Computed values

At the r2SCAN+rVV10 level, olivine-type Ca2SnS4 (100) (outermost layer Ca, subsurface 2 S, from the bulk band edges) shows an electron affinity of 4.06 eV.